Calculations on the initial complex formed by ScBr$_{3}$ and SiH$_{4}$ en route to Sc(SiH$_{3}$)Br$_{2}$ and HBr via gas-phase silylation (spin multiplicity 1) with ωB97X-D3(BJ) yield a separation of the hydrogen and bromine atoms between which the reaction forms a bond of 3.25 Å and a H-Br MBO (bond formed on reaction) of 0.00.
With DFT (r2SCAN), we obtain for Si-site Rh impurity at the Frank partial bounding an extrinsic stacking fault in Si in Fd$\bar{3}$m, no. 227 (Burgers vector 1/3⟨111⟩, line along ⟨110⟩, fault plane (111), core structure: 5/7 ring, with every atom fourfold, one defect per 15.4 Å of line) (remark: not checked against measurements) an ε(+1/0) − E$_{VBM}$,bulk at the core of 0.21 eV, a charge transition level ε(+1/0) in the bulk, relative to the VBM of 0.43 eV and a charge transition level ε(0/-1) in the bulk, relative to the VBM of 0.72 eV.
Calculations on the point defect P$_\text{In}$ in bixbyite In$_{2}$O$_{3}$ (1 × 10²⁰ cm⁻³ defects in the +2 charge state on C2 indium sites, excluding phonon scattering by free carriers) with HSE06 (partly with r2SCAN force constants) + T-matrix and Boltzmann transport (remark: the same calculation in r2SCAN missed its lab check on dopants that give free carriers; the defect's scattering is probably a little low) yield a relative reduction in κ$_{ph}$ (300 K) of 37 % and an additional thermal resistivity at 300 K of 46 m K/kW.
With r2SCAN molecular dynamics, we obtain for the recoil ejection of H from the surface of β-Si3N4(0001) with 6.0 Si-H and 6.0 NH per nm² (primary knock-on atom H in the topmost position, 1 H–Si bond to the slab, directed along the normal toward vacuum, 1.50 nm² cell, 0 K) (remark: not checked against measurements; from the kinematics of one elastic head-on hit from behind, so not a sputtering threshold) a kinematic minimum of the He ion energy for producing the threshold recoil of 6.57 eV, a kinematic minimum of the Ne ion energy for producing the threshold recoil of 23.3 eV, a kinematic minimum of the Ar ion energy for producing the threshold recoil of 44.0 eV, a kinematic minimum of the Kr ion energy for producing the threshold recoil of 89.8 eV, a kinematic minimum of the Xe ion energy for producing the threshold recoil of 140 eV and a knock-on threshold (incident electron energy) of 1.94 keV.
With PBEsol on r2SCAN+rVV10 geometries, we obtain for an M-phase (P21/c) HfO$_{2}$ (110) film with 8 layers of metal ions and vacuum on both sides (H$_{2}$O coverage of 5 per 38 Å² on each side) (remark: not checked against measurements; some molecules are loosely bound and turn easily; sensitive to the arrangement of H) an absolute value of the vacuum-level discontinuity across the film of 0.01 eV.
With DFT (r2SCAN), we obtain for an O atom (bonded to 4 In; 3.60 Å from the defect) at an O vacancy (charge 0; the missing O was bonded to 3 In and 1 Ga; nearest metals In at 1.7 Å, In at 2.0 Å, Ga at 2.2 Å, In at 2.7 Å and Ga at 3.3 Å) in amorphous InGaO_x (In/Ga = 2/1) (remark: such values missed their lab check; a learned potential made the glass; includes a lasting rearrangement of the glass) a ¹⁷O quadrupole coupling C_Q (eQV_zz/h) of 2.16 MHz and a quadrupole asymmetry parameter η of 0.12.
Calculations on gallium diffusing by the vacancy mechanism in AlNi in Pm$\bar{3}$m, no. 221 (replacing nickel, paired with a vacancy on the Ni sublattice, rich limits from elemental solids or vacancy formation energy falling to zero, secondary compounds ignored) with DFT (r2SCAN) (remark: this method missed its lab check; an upper bound; diffusion in real samples may be far faster) yield an E$_{a}$ for diffusion, equilibrium c$_{v}$, Ni-rich of 3.85 eV and an E$_{a}$ for diffusion, equilibrium c$_{v}$, Al-rich of 2.80 eV.
Calculations on As on O's site in tetragonal BaTiO3 in P4mm (on the 1b site with 2 Ti neighbours at a mean 2.05 Å) with r2SCAN with HSE06 band edges (remark: the perfect host is probably unstable at 0 K; a charge may not be stable; such peaks were too low in GaN; this method missed its lab check on levels) yield a free-to-bound emission peak (radiative hole capture, initial q = -1) of 1.68 eV.
With optB88-vdW//rev-vdW-DF2, we obtain for the reaction MoCp(NH)* → Mo(NH)* + (Cp)* on Mo/N-terminated β-Mo2N(001) (remark: this method puts whole depositions too far uphill; the program warned about an electronic state) a Δ$_{r}$E for separately adsorbed species of 1.32 eV.
With LAK on r2SCAN geometries, we obtain for an O atom (bonded to 1 In and 3 Zn; 2.78 Å from the defect) at interstitial H (charge +1; as a hydroxyl; nearest metals Zn at 2.4 Å, Zn at 2.5 Å, Zn at 2.5 Å, Zn at 2.5 Å and In at 2.6 Å) in amorphous In-Zn oxide (In:Zn = 1:3) (remark: such values missed their lab check; a learned potential made the glass) a ¹⁷O quadrupole coupling C_Q (eQV_zz/h) of 4.50 MHz.
With HSE06 on r2SCAN geometries, we obtain for Al-doped InGaZnO$_{4}$ (R3m, 11.1% of Zn sites substituted, 1.4×10²¹ cm⁻³) (host crystal with unmixed Ga and Zn layers at its undoped r2SCAN lattice constants, regularly spaced neutral dopants, without spin-orbit effects) (remark: this method missed its lab check) a computed shift in bandgap energy from the undoped to the doped crystal (host-like band edges) of -0.055 eV.
Calculations on the gas-phase abstraction reaction of H atoms with SiH$_{2}$I$_{2}$ to give SiHI$_{2}$ and H$_{2}$ with PW6B95-D3(BJ)//ωB97X-D3(BJ) yield a Δ$_{r}$H(298 K) of -76.9 kJ/mol.